Calculated properties

- amorphous gallium zinc oxide with an atomic Ga:Zn ratio of 1:1, Zn atom (neighbours O at 1.91, 1.95 and 2.04 Å; H at 1.60 Å; nearest metal Zn at 2.69 Å; 1.6 Å from the defect) at interstitial H (charge -1; as H on metal; nearest metals Zn at 1.6 Å, Zn at 1.7 Å, Ga at 2.8 Å, Ga at 3.3 Å and Zn at 3.4 Å): HSE06 ΔSCF on r²SCAN geometries (remark: not checked against measurements; a learned potential made the glass; usually not the lowest form at this charge; includes a lasting rearrangement of the glass; without the cell's charged background, about 0.2 eV higher per unit of positive charge) Zn 2p chemical shift in binding energy, referenced to the average of all Zn sites in the defect-free film 0.05 eV
- the reaction (CH3)2NNH2* → N(CH3)2* + NH2* on Ru(0001) precovered with 1.9 (Cp) per nm², 1.59 nm² cell: harmonic transition-state theory on r²SCAN+rVV10//rev-vdW-DF2 (remark: the same calculation in rev-vdW-DF2 missed its lab check on clean surfaces' barriers; any barrier to entering the layer is left out; may be too fast, as any rise to the separated fragments isn't counted) log10 of the reactive sticking probability at 300 °C, assuming no blocking by the layer 0.0
- aqueous reaction Zr(OSiH3)2(OH)-OSiH3 + F⁻ (Zr–O cleavage, Zr silicate cluster model), explicit solvation by 3 further H2O, 1 mol dm⁻³ etchant, mechanism in which the metal first coordinates the new ligand: r²SCAN-D4/SMD//B3LYP-D4 (remark: this method missed its lab check; the metal has fewer neighbors than in many solids, so may react far more easily than its film; the metal may hold too few waters; ωB97M-V's barriers on metals are below measured ones; forms with a further bridge, which can be much lower, were left out) ΔG‡ at 25 °C (maximum rise in G from the reactants or any prior minimum) 51.3 kJ mol⁻¹, decadic logarithm of the Eyring–Polanyi rate per bond in s⁻¹ at 25 °C with etchant at 1 mol dm⁻³ 3.8
- decomposition of chemisorbed or physisorbed CH3CH2CH3 to surface-bound CH3CH2CH2 and H on Co/Si-terminated CoSi2(110): RPBE//rev-vdW-DF2 (remark: the reactant is unbound in this method, so this means little) activation barrier relative to the adsorbed reactant 1.19 eV
- amorphous indium gallium oxide with an atomic In:Ga ratio of 3:1, In atom (bonded to 5 O at 2.10 to 2.24 Å), defect-free quenched configuration #7: r²SCAN (remark: such values missed their lab check, which had only other elements; a learned potential made the glass; the sign means little, as η is near 1) nuclear quadrupole interaction constant C_Q(¹¹⁵In) -238 MHz, quadrupolar asymmetry parameter ηQ 0.96
- bare Cu(110) surface, O atom (in ClMoO2; bonded to Mo, and to Cu of the surface) of the adsorbed product of the step MoO2Cl2 → MoO2Cl* + Cl*, at a coverage of 0.93/nm²: RPBE ΔSCF on r²SCAN+rVV10 geometries (remark: not checked against measurements; not fully relaxed in its magnetic state; the product may have lower forms) O 1s binding energy shift relative to O bonded to Mo in gas-phase MoO2Cl2 (work function of the adsorbate-free surface added) -3.73 eV
- indium(III) arsenide (InAs) (space group F-43m, #216), (111)[11-2] shear at a constant hydrostatic pressure of 8 GPa, other stress components relaxed, stress and strain relative to the hydrostatic state: r²SCAN strain enthalpy ΔH at shear strain γ = 1.4% 0.3 meV atom⁻¹, strain enthalpy ΔH at shear strain γ = 3.5% 1.9 meV atom⁻¹, strain enthalpy ΔH at shear strain γ = 7% 7.2 meV atom⁻¹, strain enthalpy ΔH at shear strain γ = 10.5% 15.4 meV atom⁻¹, strain enthalpy ΔH at shear strain γ = 14% 25.7 meV atom⁻¹, strain enthalpy ΔH at shear strain γ = 17.5% 37.6 meV atom⁻¹
- diamond-cubic germanium, substitutional In dopant paired with a F interstitial defect, most favourable atomic arrangement for each defect charge: HSE (remark: the pair may not be bound) shift of the defect formation energy on -1.5% hydrostatic volume change, q = -2, Fermi level pinned at the valence band maximum 133 meV, shift of the defect formation energy on +1.5% hydrostatic volume change, q = -2, Fermi level pinned at the valence band maximum -130 meV, formation energy relative to the unstrained crystal at -2% biaxial strain in the (001) plane, most stable orientation, defect charge -2, Fermi energy at the valence band edge 28 meV, change in defect formation energy at -1% strain under uniaxial stress along [110] for charge state -2, most favorable orientation, Fermi level at the VBM -86 meV, change in defect formation energy at +1% strain under uniaxial stress along [110] for charge state -2, most favorable orientation, Fermi level at the VBM -149 meV
- zincite (zinc(II) oxide), N substitutional on O paired with a missing Zn atom, total magnetization (μB): 0 for q = +3, 1 for q = +2, metastable minimum for q = +2: r²SCAN (remark: it has rearranged away from the named sites; the same atoms are lower as another defect; one charge is never the lowest (negative U); from an extrapolated curve; such values missed their lab check) relaxation energy in charge state +2, from the equilibrium geometry of charge state +3 1.20 eV, Huang–Rhys factor S for relaxation in charge state +2 from the geometry of charge state +3 37
- zinc-blende gallium(III) arsenide, vanadium substitutional on Ga, charge -1, spin 3/2, about C3v symmetry, nucleus: Ga with 4 As at 2.42 to 2.46 Å, 4.15 Å from the atom with the most spin, mean of 3 alike: r²SCAN on HSE06 geometries site spin magnetisation (Voronoi-cell integration) 0.028 electrons
- wurtzite gallium(III) nitride (space group P6_3mc, #186), In substitutional on Ga paired with a Si substitutional on Ga, charge +1, atom: N with 1 Si at 1.76 Å, 2 Ga at 1.99 to 2.00 Å and 1 In at 2.15 Å, 1.8 Å from the defect: HSE06 ΔSCF on r²SCAN geometries (remark: such values missed their lab check) N 1s core-electron binding energy shift (ΔCEBE) relative to the pristine lattice 0.74 eV
- amorphous In-Ga-Zn-O (In:Ga:Zn = 1:4:1), Ga atom (bonded to 5 O; 2.33 Å from the defect) at interstitial H (charge -1; as a hydroxyl; nearest metals Zn at 2.3 Å, Ga at 2.3 Å, In at 2.5 Å, Ga at 2.8 Å and Ga at 3.0 Å): HSE06 on r²SCAN geometries (remark: such values missed their lab check; a learned potential made the glass; metals trap two of the electrons, and in HSE06 such forms are almost never as stable as charge +1) nuclear quadrupole coupling constant C_Q of ⁷¹Ga 23.6 MHz
- amorphous indium zinc oxide with an atomic In:Zn ratio of 2:1, O atom (bonded to 2 In and 2 Zn; to 2 In and 1 Zn without the defect; 2.96 Å from the defect) at two interstitial H from a split H2 (charge 0; as one H on metal and a hydroxyl; the metals nearest to either H are Zn at 1.6 Å, Zn at 1.7 Å, In at 2.6 Å, Zn at 2.6 Å and In at 2.6 Å): LAK on r²SCAN geometries (remark: such values missed their lab check; a learned potential made the glass) ¹⁷O quadrupole coupling constant (C_Q) 3.28 MHz
- wurtzite aluminum nitride (space group P6_3mc, #186), O substitutional on N paired with an Y substitutional on Al, charge +1, atom: N with 3 Al at 1.87 to 1.88 Å and 1 Y at 2.19 Å, 2.2 Å from the defect: r²SCAN ΔSCF (remark: such values missed their lab check) N 1s core-electron binding energy shift (ΔCEBE) relative to the pristine lattice 0.07 eV, N 1s initial-state CLS vs. defect-free bulk 0.21 eV, final-state contribution to the N 1s core-level shift relative to the perfect crystal -0.14 eV
- c-ZnS:In (F-43m) with In_Zn on 6.25% of Zn sites, 1.6×10²¹ cm⁻³, periodic dopants in charge state q = 0, undoped lattice parameters from r2SCAN, w/o SOC: r²SCAN (remark: not checked against measurements; its carriers are neither clearly free nor bound) mean energy of the minority-spin In s level in the conduction band (above the valence band edge) 3.09 eV, bottom of the minority-spin In s level in the conduction band (above the valence band edge) 2.81 eV, top of the minority-spin In s level in the conduction band (above the valence band edge) 3.15 eV, filling of the minority-spin In s level in the conduction band 0.0 %, share on In of the minority-spin In s level in the conduction band 45 %
- amorphous InGaZnO4 with 6.9 OH per nm², reaction O-H* + AlEt3 → O-AlEt2* + C2H6 (first ligand exchange), 1.16 nm² cell: transition-state theory on rev-vdW-DF2//r²SCAN+rVV10 (remark: r2SCAN+rVV10 missed its lab check on barriers; one patch of a glass that a learned potential made) log10(kf/s⁻¹) at 100 °C starting from the adsorbed pre-reaction complex 9.1, log10(kf/s⁻¹) at 200 °C starting from the adsorbed pre-reaction complex 9.8, log10(kf/s⁻¹) at 300 °C starting from the adsorbed pre-reaction complex 10.3, log10(kf/s⁻¹) at 400 °C starting from the adsorbed pre-reaction complex 10.6